Calculated properties

- Pt3Zn2, (0001) film, about 11 Å thick ({111} on the underlying cubic axes), with Rh for the outermost Pt: PBEsol density of states N(E) averaged over approximately EF ± 0.2 eV 0.925 states/eV per atom
- monoclinic WNb3SeTe7 [#8]: r2SCAN+rVV10 length of lattice vector a 6.259 Å, b 3.614 Å, cell parameter along the c axis 27.76 Å
- trigonal GaNbF6 [#149]: PBEsol length of lattice vector a 5.616 Å, cell parameter along the c axis 5.453 Å
- tetragonal VNbB (001) surface [#139], film 13.0 angstroms in thickness: HSE06 density of states N(E) averaged over approximately EF ± 0.2 eV 0.475 states/eV per atom
- trigonal FeNaO6I (11-20) surface [#149], film 7.5 angstroms in thickness: PBEsol+U (remark: doubtful: the gap is so narrow that the bands may be crossed or inverted) calculated energy band gap 0.04 eV
- tetragonal CdZnPd2Ni2Sc2 [#115]: r2SCAN length of lattice vector a 4.352 Å, cell parameter along the c axis 6.531 Å, density 8.025 g/cc, mean nearest-neighbour (NN) spacing 2.694 Å, average bond length from Ni to its 12 closest atoms 2.840 Å
- monoclinic Ge7Si2C3 [#8], neutral C-site vacancy (site 3 of 3), 36 atoms per supercell: HSE06 density of states N(E) averaged over approximately EF ± 0.4 eV 0.086 states/eV per atom
- tetragonal AgPt5Si [#123], Al replacing Si, 1 out of 4: r2SCAN ΔE_sub 0.25 eV
- WCo [R-3m], (11-20) surface, 4.0 Å film: optB88-vdW density of states N(E) averaged over approximately EF ± 0.2 eV 1.309 states/eV per atom, spin polarization near EF -26.08 %, largest atomic spin magnetic moment 1.116 μ_B
- chalcopyrite CuBSe2, Na replacing Cu, 1 out of 8: r2SCAN ΔE_sub -0.61 eV
- tetragonal Ga5CoU [#123], Ni replacing Co, 1 out of 4: r2SCAN+rVV10 density of states N(E) averaged over approximately EF ± 0.4 eV 0.828 states/eV per atom
- tetragonal MoV2TiO10 [#75], neutral interstitial F, relative to the pure elements, supercell of 28 atoms: HSE06 (remark: doubtful: it includes the strain energy of another functional's geometry) formation energy -0.38 eV
- HfGaAl [P4/nmm], (100) surface, 3.8 Å film: PBEsol E_vac − EF 4.23 eV
- tetragonal CoMo2Ti3 (110) surface [#123], film 8.7 angstroms in thickness: PBEsol total magnetic moment per atom 0.00 μB per atom
- rhombohedral RuBa3NaO6 [#167], Y replacing Ba, 1 out of 12: r2SCAN+rVV10 (remark: not the ground state) ΔE_sub -1.24 eV
- orthorhombic zirconium pentatelluride [#63], Co replacing Zr, 1 out of 6: HSE06 (remark: doubtful: it includes the strain energy of another functional's geometry) ΔE_sub 4.29 eV
- tetragonal Ga3In4Sb7 [#119], Zn replacing Ga (site 2 of 2), 1 out of 6: LDA (remark: doubtful: it includes the strain energy of another functional's geometry) ΔE_sub 0.43 eV
- trigonal germanium ditelluride [#164]: r2SCAN+rVV10 calculated energy band gap 0.00 eV; vs experimental value: GeTe2 (amorphous): optical gap = 0.85 eV (film, as-deposited by vacuum evaporation, Tauc plot)
- monoclinic TiCsTe2 (001) surface [#15], film 8.8 angstroms in thickness: HSE06 calculated energy band gap 1.47 eV
- MgIr2O6 [P42/mnm], neutral Ir vacancy, 36-atom cell: optB86b-vdW density of states N(E) averaged over approximately EF ± 0.4 eV 0.510 states/eV per atom
- tetragonal Zn4AgBa5 (101) surface [#123], film 11.8 angstroms in thickness: BEEF-vdW (remark: doubtful: it includes the strain energy of another functional's geometry) surface energy γ 0.59 J/m^2
- LiNbO3-type zinc metatitanate [#161], Ir replacing Zn, 1 out of 8: HSE06 (remark: doubtful: it includes the strain energy of another functional's geometry) ΔE_sub 4.16 eV
- tetragonal NiWTi2 [#123], neutral W-site vacancy, relative to the pure elements, supercell of 32 atoms: optB88-vdW (remark: doubtful: it includes the strain energy of another functional's geometry) formation energy 1.85 eV
- tetragonal HgP2 [#96]: HISS calculated minimum direct band gap 2.285 eV, direction-averaged hole mass mh (harmonic mean) 0.512 m₀
- orthorhombic PdIr2Y3 [#65], neutral antisite Pd on the Y sublattice (8-fold site), relative to the pure elements, supercell of 24 atoms: r2SCAN formation energy 1.75 eV
- monoclinic ScSeS (100) surface [#4], film 7.4 angstroms in thickness: HSE06 (remark: doubtful: the cells may differ in a second way, such as a distortion that only some of them made, so their differences needn't come from the stated change) VBM depth below vacuum 5.43 eV
- monoclinic Ag2RbCs3P2 [#6], neutral antisite Rb on the Ag sublattice, 32 atoms per supercell: r2SCAN+D4+SOC calculated maximum bandgap in the neighbourhood of the Fermi energy 0.996 eV, calculated energy separation between the highest filled and lowest empty states 0.996 eV
- orthorhombic Al3Ag (100) surface [#59], film 7.3 angstroms in thickness: OFR2 (remark: doubtful: it includes the strain energy of another functional's geometry) surface energy γ 0.94 J/m^2
- Y6GaTe5 [C2/m], neutral Y vacancy (site 2 of 2), 36-atom cell: r2SCAN density of states N(E) averaged over approximately EF ± 0.4 eV 0.368 states/eV per atom
- tetragonal PtRuTa2 [#139], Fe replacing Ru, 1 out of 8: PBEsol ΔE_sub 0.63 eV
- tetragonal Fe2La2O3S2 (100) surface [#139], film 3.9 angstroms in thickness: r2SCAN electron affinity χ 4.25 eV
- monoclinic Hf2BaO5 [#12], H replacing O (site 5 of 8), 1 out of 30: SevenNet-0 (machine-learned potential) ΔE_sub 4.42 eV